- Ag3PTe2S2 (Pc): HSE06 mean atomic volume 27 Å3/atom
- LiC<sub>2</sub>HO<sub>2</sub>(010) (P-1, No. 2), 4.7 Å thick layer: HSE12 computed electronic band gap 5.0 eV
- Fe<sub>2</sub>OsP<sub>4</sub>Ru (Pm, No. 6): r2SCAN magnetic moment 0.0 μ_B/atom
- ZnCd2Hg2Se2Te3 (Cm): PBEsol formation energy -0.3 eV atom⁻¹
- BaIrNiAs2 (I-4m2): MACE-MPA-0 (machine-learned potential) lowest optical phonon frequency at Γ (imaginary shown as negative) 62.79 1/cm
- half-Heusler BiPdYb(110), 7.0 Å thick layer: v2-sregTM average DOS within approximately ±0.2 eV of the Fermi level 0.820 states/eV per atom
- Ba<sub>3</sub>Cr<sub>2</sub>S<sub>6</sub> (R-3c, No. 167), neutral Ba vacancy defect (Vac<sub>Ba</sub>), 44 atoms per supercell: r2SCAN (remark: not the ground state) computed width of the largest electronic gap close to E<sub>F</sub> 0.986 eV, computed ε(lowest unoccupied) − ε(highest occupied) 0.000 eV
- MgScNiCu (F-43m), neutral Ni-on-Mg antisite, 32-atom cell: MGGAC average DOS within approximately ±0.4 eV of the Fermi level 0.647 states/eV per atom